Calculations on the silicon–vacancy complex (SiN–VN) in β-N4Si3 (P63/m) (charge 0, on the N site with 3 Si at 1.73 Å and the N site with 3 Si at 1.73 to 1.74 Å, atom: N with 3 Si at 1.72 to 1.73 Å, 4.9 Å from the defect) with r²SCAN (remark: leaves out electrons in basins with no nucleus) yield a QTAIM atomic charge of N in the ground state of -2.31 e and a Δq_Bader(N) relative to the pristine bulk of 0.00 e.
With r²SCAN on r²SCAN+rVV10 geometries, we obtain for an N atom (bonded to 3 C, and to Si of the surface) of intact adsorbed NEt3 on dehydrated a-SiO2 (strained, exposed Si sites, 1.4 free OH nm⁻²) (0.69 nm⁻² coverage) (remark: one small patch, and a learned potential made the glass; the surface is metastable, as it has a lower form) an atoms-in-molecules (AIM) charge on N in the ground state of -1.23 e, an atoms-in-molecules (AIM) charge on N with the core vacancy present and its charge counted of -1.18 e and an increase in the adsorbate's Bader electron population with the core hole (an overestimate of the charge transfer) of 0.14.
With r²SCAN, we obtain for the fluorine–tin complex (FN–SnGa) in GaN (gallium nitride) (charge +1, atom: N with 3 Ga at 1.93 to 1.95 Å and 1 Sn at 2.12 Å, 2.1 Å from the defect) a QTAIM atomic charge of N in the ground state of -1.60 e and a Δq_Bader(N) relative to the pristine bulk of 0.01 e.
Calculations on a nitrogen monovacancy (VN) in AlN (aluminum nitride) (net charge -1 e) with r²SCAN (remark: the ground state's spin is unsure; leaves out electrons in basins with no nucleus) yield a q_Bader(N) averaged over 5 atoms 3.2 Å from the defect center of -2.42 e, a Bader partial charge q on one nitrogen atom lying 3.3 Å from the defect center of -2.43 e and a Bader partial charge q on one aluminum atom lying 4.8 Å from the defect center of 2.40 e.